Simulation summary

HgZnTeS (space group R3m, no. 160) was studied in HSE06+D3, where its magnetic moment equals 0.0 μB per atom.
Ho3Ga4 (space group Immm, no. 71) was studied in r²SCAN+rVV10, from the optical spectrum, where its plasma energy of the free electrons equals 3.15 eV.
The (102) surface of LaInO (space group P4/nmm) was studied in r²SCAN, where its surface energy equals 0.6 J/m².
Within r²SCAN, NaGdPd2F8 (space group I422, no. 97) (remark: the magnetic order is undecided) is found to have a magnetic moment of 0.6 μB per atom.
Within AMSET without the carriers' screening of phonons (r²SCAN's bands fitted to HSE06's, with spin-orbit coupling), Ga2TeSe2 (space group I4_1md, no. 109) (temperature: 900, bands: hse06, carriers: electrons, doping: 19) is found to have a Seebeck coefficient with 10¹⁹ electrons per cm³ at 900 K by AMSET of -453 μV/K, a peak power factor with electrons at 900 K by AMSET of 17.2 μW/(cm K²), a peak power factor with electrons at 900 K by AMSET along the best axis of 17.7 μW/(cm K²), a ratio of the best axis's peak power factor with electrons at 900 K by AMSET to the worst axis's at that doping of 1.1 and a peak figure of merit with electrons at 900 K for an assumed lattice of 1.03.
BiScS3 (space group P21/m) was studied in HSE06, where its calculated least direct gap equals 2.34 eV.
PtTeBr2 (space group P-1, no. 2) (start: r²SCAN) was studied in GW (G₀W₀@r²SCAN), where its calculated band gap equals 1.3 eV.
CaHgZn2S4 (space group I-42m, no. 121) was studied in a fit to the RPA's screening (on r²SCAN's bands), where its inverse range of the screening equals 1.23 Å⁻¹.
Experiment gives LiNbO3 (R3c) a smallest direct gap of 3.9 eV (single crystal, 298 K, direct transition) and a density of 4.64 g/cm³ (298 K). Within HSE06+D3, ilmenite-type LiNbO3 (space group R-3) is found to have a calculated least direct gap of 5.60 eV, a density of 4.61 g/cm³ and an energy above competing phases of 38 meV/atom.
Within HSE06, Mg4HgS5 (space group R3m, no. 160) is found to have a lattice thermal conductivity in its best direction at 300 K by the Boltzmann equation in HSE06 of 10.69 W/(m K) and a rise in the lattice thermal conductivity in HSE06 at 300 K with one isotope of each element of 4.21 %.
Within r²SCAN, TlPb (space group P4/mmm, no. 123) is found to have a volume of 31 Å³ per atom.
Within r²SCAN, HfTi4Bi4 (space group I4/m, no. 87) is found to have a magnetic moment of 0.5 μB per atom.